At the GGA-PBEsol level, rhombohedral Ti$_{2}$Pt$_{2}$GeSi (R3m) (biaxial ε$_{∥}$ = -2%, (0001) plane) (remark: without LO-TO splitting) shows a highest optical phonon frequency at Γ of 333 1/cm.
At the r²SCAN level, Mg3GaN (Pm-3m) (remark: without LO-TO splitting) shows a highest optical phonon frequency at Γ of 513 1/cm.